DFT results

With DFT (r2SCAN), we obtain for Li9Mg3Ir4 (P-43m) (no spin) a volume of 14.2 Å³ per atom.
With r²SCANh, we obtain for LiMgP (Pnma) a volume of 18.0 Å³ per atom.